DFT results

We ran rev-vdW-DF2 on BN adsorbed on Al-terminated Al3Ti(110) (remark: this method missed its lab check) and found that its formation energy (against BH3(g), NH3(g) and H2(g)) is -1.05 eV.
When the reaction MoO2(C2H4)Cl* → MoO2Cl* + C2H4* on Mo(110) is calculated with RPBE//rev-vdW-DF2, the activation barrier from the adsorbed reactant is 0.63 eV.
We ran rev-vdW-DF2//r2SCAN+rVV10 on the reaction Mo(CO)6 → MoC6O6(NH2)* (in which the surface's Si-N bond parts, with what it took from the surface in brackets) at a full inhibitor layer of butyltrihydroxysilane (bound by Si(nBu)(OH)3 + NH2* → SiC4H11O3* + NH3; 3.4 per nm²) on amorphous Si3N4 with 4.3 NH2 and 4.3 NH per 100 Å² of surface (slab cell with a surface area of 1.16 nm²) (remark: not checked against measurements; from a constrained structure, not a true saddle; its edge-sharing tetrahedra may be unusually reactive; one patch of a glass that a learned potential made; the slab has a lower form) and found that its transition-state energy (relative to the separated reactants) is 4.03 eV, its activation barrier (from the adsorbed state) is 4.45 eV and its shift of the transition-state energy by the inhibitor (inhibited less uninhibited surface, each at its best site) is 2.99 eV.
We ran hybrid DFT (HSE06) on tin niobium sulfide (SnNb3S6) in P6_3/mcm (structure optimized with r2SCAN) and found that its product ρλ of resistivity and mean free path (constant mean free path, along a) is 25.8 ×10⁻¹⁶ Ω m², its product ρλ of resistivity and mean free path (constant mean free path, along c) is 773 ×10⁻¹⁶ Ω m² and its product ρλ of resistivity and mean free path (constant mean free path, from the conductivity's mean over directions) is 38.0 ×10⁻¹⁶ Ω m².